formula; space group; system; theory; remark; nuclear quadrupole coupling constant (NQCC) of gallium-69 [MHz]; Voronoi spin population of the atom [electrons]
wurtzite GaN; P63mc; interstitial Ti, charge +3, spin 1/2, about Cs symmetry, nucleus: Ga with 4 N at 1.93 to 2.10 Å, 6.31 Å from the atom with the most spin; PBEsol on HSE06 geometries; -; 33.8; 0.001
beta-Ga2O3; C2/m; F on O's site next to a vacancy of Ga, charge +1, spin 3/2, on the Ga site with 4 O at a mean 1.84 Å and the O site with 3 Ga at a mean 1.91 Å, about Cs symmetry, nucleus: Ga with 6 O at 1.91 to 2.12 Å, 4.51 Å from the atom with the most spin; r2SCAN on HSE06 geometries; the ground state is unsure; 12.5; -0.007